- reaction AlH(CH3)2* → AlH(CH3)* + CH3* on Al/Sc-terminated Al3Sc(111) precovered with 8.6 CH3 per nm², surface cell area 1.16 nm²: rev-vdW-DF2 (remark: this method puts whole depositions too far uphill; the layer rearranges into a higher form than its reference, and a lower one may exist) reaction energy (each species adsorbed separately) 1.04 eV
- the reaction SiH2Cl2* → SiH2Cl* + Cl* on Ni/Si-terminated NiSi(111) precovered with 8.6 CO per nm², 1.16 nm² cell: rev-vdW-DF2 (remark: not checked against measurements; the surface itself rearranges; the layer rearranges into a higher form than its reference, and a lower one may exist) reaction energy (each species adsorbed separately) -0.25 eV
- amorphous HfSiO4, reaction Si-O + HBr → Si-Br + H-O of one molecule with one Si-O bond, at one 1.6 Å bond picked for a low transition state and for a low product, with the attacked Si bonded to 4 O, and the leaving O to 2 Si at an angle of 130° to the bond: PBE0-D3(BJ) on r2SCAN+rVV10 geometries (remark: the same calculation in r2SCAN+rVV10 missed its lab check on reaction energies; a learned potential made the glass; the search is unsure in glasses with a metal; the attacked bond doesn't fully break) reaction energy (from the free gas and the empty glass, negative if favourable) -0.59 eV
- O2* → 2O* step on Ir(111) precovered with hexafluoroacetylacetonate (hfac) at 1.9 per nm², 1.61 nm² cell, hfac: hexafluoroacetylacetonate: rev-vdW-DF2 (remark: not checked against measurements) reaction energy (each species adsorbed separately) -2.31 eV
- bare IrO2(110), etch step SF6(g) → 3 F (each on 1 Ir) + SF3 (on 1 O) (SF6 breaking its S-F bond), 1.20 nm² cell: RPBE//r2SCAN+rVV10 (remark: not checked against measurements; a structure isn't fully relaxed; its electronic state is in doubt) reaction energy (from the separated reactants to the product) -3.21 eV
- NH2/OH/NH-terminated a-Si2N2O (1.7, 3.4 and 3.4 groups/nm², respectively), etch step (*N)(*O)2Si(NH2) + H2O(g) → (*O)2Si(NH2)(OH) + *NH (H2O breaking the Si-N back bond), at the silicon atom that originally has 1.63 and 1.64 Å Si-O bonds and 1.71 and 1.72 Å Si-N bonds, losing the 1.72 Å bond, 1.18 nm² per cell: r2SCAN+rVV10 (remark: not checked against measurements; its edge-sharing tetrahedra may be unusually reactive; one patch of a glass that a learned potential made; one site of one small amorphous model; the surface is metastable, as it has a lower form) reaction energy (from the separated reactants to the product) -0.03 eV
- reaction cyclo[CH(SiI3)CHCHCHCH]* → cyclo[CH(SiI2)CHCHCHCH]* + I* on Si-terminated ZrSi2(021) (axes c < a < b): optB88-vdW//rev-vdW-DF2 (remark: not checked against measurements) reaction energy (each species adsorbed separately) -0.97 eV
- hydrogenated amorphous silicon carbide (SiC:H) with 42% H (modelled as Si40C44H60), reaction Si-CH3 + HBr → Si-Br + CH4 of one molecule with one Si-CH3 bond, lowest found in a search over such bonds: rev-vdW-DF2 on r2SCAN+rVV10 geometries (remark: the same calculation in r2SCAN+rVV10 missed its lab check on reaction energies; the glass is a bond-switching model) reaction energy (from the free gas and the empty glass, with the by-product removed to the gas, negative if favourable) -1.31 eV
- chlorinated monoclinic HfO2(-111), with 9.2 Cl per nm², ligand transfer Cl* + Al(CH3)3 → CH3* + AlCl(CH3)2, which hands CH3 to a top Hf atom (originally bonded to 4 O and 3 Cl), 1.31 nm² cell: RPBE//r2SCAN+rVV10 (remark: not checked against measurements; a far lower form of the product probably exists; includes the strain of a crowded layer) reaction energy (from the separated reactants to the separated products) 0.30 eV, reaction energy (from the separated reactants to the adsorbed products, before desorption) 0.56 eV, desorption energy of the gaseous product -0.26 eV
- ZnF2(110) surface with one added formula unit of ZnF2, ligand transfer F* + SiHCl(CH3)2 → Cl* + SiHF(CH3)2, which hands Cl to the added Zn atom (originally bonded to 5 F), 1.65 nm² surface cell: HSE06-D3(BJ)//r2SCAN+rVV10 (remark: not checked against measurements; the product has a lower form) reaction energy (from the separated reactants to the separated products) -0.55 eV, desorption energy of the gaseous product 0.99 eV
- H-free a-SiO_xC_y with 9 at.% C (cell composition Si42C10O64), reaction Si-C + H2S → Si-SH + H-C of one molecule with one Si-C bond, one low-product-energy Si–C bond of 1.97 Å, attacked Si with 3 O and 1 C neighbours, leaving C with 4 Si neighbours, bond angles of 100°, 110° and 111° to it at the leaving C: PBE0-D3(BJ) on r2SCAN+rVV10 geometries (remark: the same calculation in r2SCAN+rVV10 missed its lab check on reaction energies; the glass is a bond-switching model) reaction energy (from the free gas and the empty glass, negative if favourable) -2.04 eV
- reaction Ni(Me-amd)* → Ni(CH3NC(CH3)NCH2)* + H* on Al-terminated Ni2Al3(10-11), Me-amd: N,N'-dimethylacetamidinate: optB88-vdW//rev-vdW-DF2 (remark: this method puts whole depositions too far uphill) reaction energy (each species adsorbed separately) -0.29 eV
- MoO2Br* → MoOBr* + O* on the Mo/Si-terminated (110) surface of tetragonal MoSi2: RPBE//rev-vdW-DF2 (remark: this method puts whole depositions too far uphill) reaction energy (each species adsorbed separately) -0.19 eV
- pristine InP(110) surface, etch step (*P)2(*PBr)InBr → the surface without it + InBr(g) (InBr leaving; once the site has reacted with 1 Br2), 1.47 nm² surface cell: rev-vdW-DF2//r2SCAN+rVV10 (remark: not checked against measurements) reaction energy (to the separated products) 2.10 eV
- otherwise clean germanium (001)-(2×1) surface, reaction H* + H* → H2(g) (recombinative desorption) at facing atoms of two dimer rows (Ge-H and Ge-H), 2.56 nm² surface cell: HSE06-D3(BJ)//r2SCAN+rVV10 (remark: not checked against measurements) reaction energy (to the separated products) 0.77 eV, reaction energy (to the adsorbed products, before desorption) 0.67 eV, desorption energy of the gaseous product 0.09 eV
- the reaction Rh(acac)(cod)* + O* → Rh(acac)* + cyclo[CH(O)CH2CH2CHCHCH2CH2CH]* on Rh(100), acac: acetylacetonate, cod: 1,5-cyclooctadiene: optB88-vdW//rev-vdW-DF2 (remark: this method puts whole depositions too far uphill) reaction energy (each species adsorbed separately) 0.45 eV
- α-quartz SiO2(10-10) with 7.6 vicinal silanols per nm², etch step (*O)SiF3 + HF(g) + NH3(g) → *OH + NH3(g) + SiF4(g) (HF breaking the last Si-O back bond, with NH3 as the proton's relay; once the site has reacted with 2 HF), 1.31 nm² surface cell: HSE06-D3(BJ)//r2SCAN+rVV10 with a ωB97M-V cluster correction (remark: not checked against measurements) reaction energy (from the separated reactants to the separated products) -0.04 eV, reaction energy (from the separated reactants to the adsorbed products, before desorption) -1.04 eV
- the reaction AlH(CH3)2* → AlH(CH3)* + CH3* on Al-terminated γ-TiAl(110) precovered with 7.3 Br per nm², 1.37 nm² cell: rev-vdW-DF2 (remark: this method puts whole depositions too far uphill; the surface itself rearranges; the layer rearranges into a lower form than its reference; an adsorbed state may be short-lived; the layer has a lower arrangement that the search missed; may include a further rebuilding of the surface) reaction energy (each species adsorbed separately) -0.35 eV
- the reaction CH2NH2* → CH2* + NH2* on Al/Cu-terminated θ-CuAl2(101): r2SCAN+rVV10//rev-vdW-DF2 (remark: not checked against measurements) reaction energy (each species adsorbed separately) -0.61 eV
- surface reaction CH3CH_ads → CH3C_ads + H_ads on RuAl(110), Al/Ru termination: rev-vdW-DF2 (remark: not checked against measurements) reaction energy (each species adsorbed separately) -0.82 eV
- H-covered Ge(001)-2×1, reaction CH3(g) + H* → CH4(g) (abstraction by a radical) at a surface Sn atom next to Ge, 2.56 nm² cell: HSE06-D3(BJ)//r2SCAN+rVV10 with a CCSD(T) cluster correction (remark: not checked against measurements) reaction energy (from the separated reactants to the separated products) -1.88 eV, reaction energy (from the separated reactants to the adsorbed products, before desorption) -2.04 eV, desorption energy of the gaseous product 0.16 eV
- surface reaction Hf(NH)I4(ads) → Hf(HI)NI3(ads) on HfN(100) with Hf/N termination: optB88-vdW//rev-vdW-DF2 (remark: this method puts whole depositions too far uphill) reaction energy (each species adsorbed separately) 2.00 eV
- Si2Cl6(a) → 2 SiCl3(a) over the Co/Si-terminated CoSi2(110) facet: optB88-vdW//rev-vdW-DF2 (remark: not checked against measurements) reaction energy (each species adsorbed separately) -1.42 eV
- hydrogen-terminated AlN(0001) surface, reaction GaCl(g) + H* → GaHCl* (insertion in a surface bond) at a surface Al atom, H-covered to 0.75 monolayer, 1.00 nm² periodic surface cell: RPBE//r2SCAN+rVV10 (remark: not checked against measurements; other bonds change too) reaction energy (from the separated reactants to the product) -1.36 eV